Calculated properties

h-BN [P6_3/mmc] (+1% uniaxial strain along [11-20], other dimensions held) was studied in r²SCAN+rVV10, where its E_strain equals 2.397 meV atom⁻¹ and its uniaxial stress (tension positive) equals 9.103 GPa.
AcHgO6I [P312] (-1.5% biaxial strain in the (0001) plane) was studied in SCAN+rVV10, where its calculated band gap equals 1.96 eV.
Cd4HgZnS6 [P3m1] was studied in PBEsol, where its lowest q = 0 optical phonon frequency ν_opt (minus sign if imaginary) equals 22.22 cm^-1.
Within r2SCAN, LaLuS2 [P4/mmm] is found to have a N(E) within ~0.2 eV of E_F of 0.516 states/eV per atom, a Fermi velocity averaged over the Fermi surface of 7.085 10⁵ m/s, an orientationally averaged unscreened plasma frequency of 6.248 eV, an in-plane Drude plasma frequency of 6.204 eV, a Drude ħω_p (c-axis component) of 6.335 eV and a mean ρ_0 × λ over crystal directions of 10.36 10⁻¹⁶ Ω m².
LaYAgZn [F-43m] was studied in PBEsol, where its enthalpy of formation equals -0.27 eV atom⁻¹.
Ta4Pd3Pt3 [Cmmm] was studied in vdW-DF2, where its enthalpy of formation equals -0.43 eV atom⁻¹.
Within r2SCAN, CrFe4Co [F-43m] is found to have an enthalpy of formation of 0.34 eV atom⁻¹.
SiCO4 [P1] was studied in PBEsol, where its enthalpy of formation equals -1.87 eV atom⁻¹.